DFT results

crystal; space group; system; method; remark; result
Na2TlCl5; I4mm; -; GGA-PBEsol; doubtful: two programs disagree under PBEsol; average volume per atom 37.8 Å³/atom
tetragonal Hf-Fe-Pd compound HfFePd6; P4/mmm, #123; -0.8% biaxial strain in the (001) plane; HSE; -; net magnetization 0.56 μB per atom